According to HSE06 on r²SCAN+rVV10 geometries, a freestanding (001)-oriented HfO2 thin film 6 cation layers thick, cut from the ferroelectric orthorhombic Pca2_1 phase (polar axis [001], 2 HF added to each side of the 26 Å² surface cell, positive and negative refer to the as-cut polarization) (remark: not checked against measurements; the film left that phase as it relaxed, and what it became depends on the search; sensitive to the arrangement of H) has a difference in vacuum energy level, positively poled face minus negatively poled face of 0.36 eV.
According to r²SCAN on r²SCAN+rVV10 geometries, a freestanding (011)-oriented ZrO2 thin film 8 cation layers thick, cut from the ferroelectric orthorhombic Pca2_1 phase (1 N on O sites at the positive face and as many added H⁺ at the negative face per 38 Å² cell, polar c axis) (remark: not checked against measurements; sensitive to the arrangement of H) has a difference in vacuum energy level, positively poled face minus negatively poled face of 0.21 eV.